First-principles data

hexagonal ThNiAl intermetallic (space group P-62m), (11-20) facet, spin polarization neglected by r²SCAN → surface energy 1.53 J/m2
monoclinic lanthanum nickel zinc carbide La8NiZn7C8 (space group Cm) by r²SCAN → volume 20.0 Å³/atom
orthorhombic K2Cu2GeSe4 (space group Ibam) by r²SCAN+rVV10 → energy of formation -0.72 eV/atom
zinc-blende HgSe (2 1 1) (space group F-43m) by r²SCAN+rVV10 → surface energy 0.31 J/m2
tetragonal LaRuGa3 intermetallic (space group I4mm) by r²SCAN+rVV10 → bulk modulus 94 GPa
orthorhombic hafnium gold nitride Hf3AuN (space group Cmcm) by r²SCAN → density 14.78 g/cm³, energy above competing phases -63 meV/atom, cohesive energy 6.63 eV/atom, states at Fermi level 0.53 per eV per atom
Nd4Bi3Te (space group I4/mmm) by r²SCAN+rVV10 → volume 33.3 Å³/atom
orthorhombic manganese cobalt rhodium arsenide Mn3Co2RhAs3 (1 0 2) (space group Amm2) by r²SCAN → surface energy 1.13 J/m2
Sc4TeS2 (space group Cmcm) by r²SCAN+rVV10 → energy of formation -1.62 eV/atom
tetragonal SrCuTeF (space group P4/nmm) by r²SCAN → density 5.98 g/cm³, energy above competing phases 11 meV/atom, cohesive energy 4.33 eV/atom
Pr3TaO4Br6 (space group P63/m) by r²SCAN+rVV10 → energy of formation -2.76 eV/atom
orthorhombic AgC4N3 (space group Ima2) by r²SCAN → electronic permittivity by r2SCAN 3.38